compound & case & functional & nearest surface Ru distance from adsorbate N [angstrom] & d$_{max}$(C-C) within the adsorbate [angstrom] & d_C–N of the adsorbed species [angstrom] \\
\hline
(CH$_3$)$_3$CNH$_2$ on Ru(0001) at an initial Cp coverage of 1.9 nm⁻² & 1.59 nm² cell & rev-vdW-DF2 & 2.26 & 1.54 & 1.50 \\